Simulation summary

[r²SCAN+rVV10] tetragonal (P42/nmc) HfO2 co-doped with Y on 6.25% and Gd on 6.25% of the cation sites, with compensating vacancies on 3.12% of the O sites, stress-free, one quasi-random Hf28Y2Gd2O62 cell (remark: the tetragonal cell is distorted, and is tetragonal only on average): ECN(O) = 3.4, d_mean(O), bond length = 2.154 angstrom
[r²SCAN+rVV10] rock salt ZnO with Li on 4.17% of the cation sites and In on 4.17% of the cation sites, stress-free, one quasi-random Zn44Li2In2O48 cell: ECN(O) = 5.9, d_mean(O), bond length = 2.131 angstrom
[r²SCAN+rVV10] tetragonal (P42/nmc) Hf0.5Zr0.5O2 with Co on 3.12% of the cation sites and compensating vacancies on 1.56% of the O sites, stress-free, one quasi-random Zr16Hf15CoO63 cell: ECN(O) = 3.3, d_mean(O), bond length = 2.143 angstrom
[r²SCAN+rVV10] P42/nmc tetragonal Hf0.5Zr0.5O2, Sc on 6.25% of cation sites, compensating O vacancies on 1.56% of O sites, clamped to the polar phase's (111) plane at -1% biaxial strain, in its own lowest orientation, one quasi-random Hf15Zr15Sc2O63 cell: ECN(O) = 3.4, d_mean(O), bond length = 2.142 angstrom
[r²SCAN+rVV10] Zn-doped polar orthorhombic Hf0.5Zr0.5O2 (Pca2₁) with Zn on 3.12% of cation sites and charge-compensating vacancies on 1.56% of O sites, (111) film at -2% biaxial strain, one quasi-random Zr16Hf15ZnO63 cell: ECN(O) = 3.4, d_mean(O), bond length = 2.121 angstrom
[r²SCAN+rVV10] antipolar orthorhombic Pbca Hf0.5Zr0.5O2 with a titanium cation fraction of 6.25%, clamped to the polar phase's (001) plane at +3% biaxial strain, in its own lowest orientation, one quasi-random Hf15Zr15Ti2O64 cell: ECN(O) = 3.4, d_mean(O), bond length = 2.148 angstrom
[r²SCAN+rVV10] lanthanum and yttrium co-doped monoclinic HfO2 (P21/c) on 6.25% and 6.25% of cation sites respectively, with 3.12% of O sites vacant for charge compensation, stress-free, one quasi-random Hf28La2Y2O62 cell: ECN(O) = 3.3, d_mean(O), bond length = 2.134 angstrom
[r²SCAN+rVV10] Sr-doped polar orthorhombic Hf0.5Zr0.5O2 (Pca2₁) with Sr on 6.25% of cation sites and charge-compensating vacancies on 3.12% of O sites, (111) film at 0% biaxial strain, one quasi-random Hf15Zr15Sr2O62 cell: ECN(O) = 3.3, d_mean(O), bond length = 2.134 angstrom
[r²SCAN+rVV10] P42/nmc tetragonal Hf0.5Zr0.5O2, Ca on 3.12% of cation sites, compensating O vacancies on 1.56% of O sites, clamped to the polar phase's (001) plane at 0% biaxial strain, in its own lowest orientation, one quasi-random Zr16Hf15CaO63 cell: ECN(O) = 3.2, d_mean(O), bond length = 2.142 angstrom
[r²SCAN+rVV10] lanthanum and titanium co-doped monoclinic ZrO2 (P21/c) on 12.5% and 6.25% of cation sites respectively, with 3.12% of O sites vacant for charge compensation, stress-free, one quasi-random Zr26La4Ti2O62 cell: ECN(O) = 3.2, d_mean(O), bond length = 2.135 angstrom
[r²SCAN+rVV10] zinc blende GaN with Be on 2.08% of the cation sites and O on 2.08% of the anion sites, stress-free, one quasi-random Ga47BeN47O cell: ECN(O) = 3.7, d_mean(O), bond length = 1.984 angstrom
[r²SCAN+rVV10] polar orthorhombic (Pca21) Hf0.5Zr0.5O2 with Y on 6.25% of the cation sites and compensating vacancies on 1.56% of the O sites, clamped to the polar phase's (111) plane at +1% biaxial strain, in its own lowest orientation, one quasi-random Hf15Zr15Y2O63 cell: ECN(O) = 3.4, d_mean(O), bond length = 2.146 angstrom
[r²SCAN+rVV10] Ca-doped m-Hf0.5Zr0.5O2 (P21/c), 3.12 cat% Ca, with 1.56% compensating O vacancies, stress-free, one quasi-random Zr16Hf15CaO63 cell: ECN(O) = 3.4, d_mean(O), bond length = 2.135 angstrom
[r²SCAN+rVV10] Hf0.5Zr0.5O2:Sn (Pca2₁, Sn on 12.5% of cation sites), stress-free, one quasi-random Hf14Zr14Sn4O64 cell: ECN(O) = 3.4, d_mean(O), bond length = 2.133 angstrom
[r²SCAN+rVV10] layered hexagonal phase of Zn0.67Mg0.33O with a strontium cation fraction of 8.33%, constrained to stay flat, stress-free, one quasi-random Zn28Mg16Sr4O48 cell: ECN(O) = 4.4, d_mean(O), bond length = 2.052 angstrom
[r²SCAN+rVV10] antipolar o-HfO2 (Pbca) with 3.12% of cation sites occupied by La and 3.12% by Nb, stress-free, one quasi-random Hf30LaNbO64 cell: ECN(O) = 3.4, d_mean(O), bond length = 2.132 angstrom
[r²SCAN+rVV10] Ge-doped tetragonal Hf0.5Zr0.5O2 (P42/nmc) with 6.25% of the cation sites substituted, clamped to the polar phase's (001) plane at -3% biaxial strain, in its own lowest orientation, one quasi-random Hf15Zr15Ge2O64 cell (remark: the tetragonal cell is distorted, and is tetragonal only on average): ECN(O) = 3.0, d_mean(O), bond length = 2.082 angstrom
[r²SCAN+rVV10] wurtzite ZnO alloyed with Na and Ga at 8.33% and 8.33% of the cation sites, respectively, stress-free, one quasi-random Zn40Na4Ga4O48 cell: ECN(O) = 3.8, d_mean(O), bond length = 1.960 angstrom
[r²SCAN+rVV10] Zn-doped m-Hf0.5Zr0.5O2 (P21/c), 6.25 cat% Zn, with 3.12% compensating O vacancies, stress-free, one quasi-random Hf15Zr15Zn2O62 cell: ECN(O) = 3.4, d_mean(O), bond length = 2.125 angstrom
[r²SCAN+rVV10] polar orthorhombic (Pca21) Hf0.5Zr0.5O2 with Eu on 6.25% of the cation sites and compensating vacancies on 1.56% of the O sites, stress-free, one quasi-random Hf15Zr15Eu2O63 cell: ECN(O) = 3.4, d_mean(O), bond length = 2.141 angstrom
[r²SCAN+rVV10] tetragonal (P42/nmc) Hf0.5Zr0.5O2 with Si on 6.25% of the cation sites, clamped to the polar phase's (001) plane at +2% biaxial strain, in its own lowest orientation, one quasi-random Hf15Zr15Si2O64 cell (remark: the tetragonal cell is distorted, and is tetragonal only on average): ECN(O) = 2.9, d_mean(O), bond length = 2.072 angstrom
[r²SCAN+rVV10] wurtzite ZnO with Na on 25% of the cation sites and Ga on 25% of the cation sites, stress-free, one quasi-random Zn24Na12Ga12O48 cell: ECN(O) = 3.3, d_mean(O), bond length = 1.945 angstrom
[r²SCAN+rVV10] Hf0.5Zr0.5O2:Ti (Pca2₁, Ti on 9.38% of cation sites), stress-free, one quasi-random Zr15Hf14Ti3O64 cell: ECN(O) = 3.3, d_mean(O), bond length = 2.117 angstrom
[r²SCAN+rVV10] monoclinic P21/c HfO2 co-doped with Al (12.5%) and Ta (12.5%) on the cation sublattice, stress-free, one quasi-random Hf24Al4Ta4O64 cell: ECN(O) = 3.2, d_mean(O), bond length = 2.081 angstrom
[r²SCAN+rVV10] Ga- and Nb-codoped o-ZrO2 (Pca2₁), Ga at 6.25% and Nb at 6.25% of the cation sublattice, stress-free, one quasi-random Zr28Ga2Nb2O64 cell: ECN(O) = 3.3, d_mean(O), bond length = 2.122 angstrom
[r²SCAN+rVV10] monoclinic (P21/c) Hf0.5Zr0.5O2 with Sn on 6.25% of the cation sites, clamped to the polar phase's (001) plane at -2% biaxial strain, in its own lowest orientation, one quasi-random Hf15Zr15Sn2O64 cell: ECN(O) = 3.4, d_mean(O), bond length = 2.114 angstrom